First-principles data

formula  space group  case  experimental value  method  remark  net moment [μB/atom]
MnFe₅CoNi  Immm  -  -  r2SCAN-L  -  2.14
Cr₂OSBr₂  Pmmn  under 0.5 GPa pressure  -  r2SCAN+rVV10  -  1.00
Co₃AgSn₃  Cm  -  -  BEEF-vdW  -  0.28
Pt₃Mn₄Cu  I4/mmm  under 15 GPa pressure  -  rVV10  doubtful  1.23
Ni₅LiP  P4/mmm  [110] axis strained uniaxially by +1.5%  -  HSE06 hybrid DFT  doubtful: the cells may be in different spin or electronic states, so their differences needn't come from the stated change  0.16
NiCo4  I4/mmm  on the lattice of NiCu4  -  GGA-PBEsol  -  1.46
Ca₂CrO₃Br  P4/nmm  -  -  PBEsol+SOC  not the ground state  0.43
Co₂B  I4/mcm  -  saturation moment per atom 0.507 μB (Al2Cu type, bulk magnetic measurements)  GGA-PBEsol  doubtful: two programs disagree under PBEsol  0.61
KUCuS3  Cmcm  -  -  PBEsol+SOC  -  0.28
Ca2MnWO6  P21/c  -  -  PBEsol+U  -  0.50
Mn2Fe5Ni  P4mm  -  -  HSE06 hybrid DFT  -  2.74
VHg₅Ag₂  I4/mmm  -  -  HSEsol  -  0.43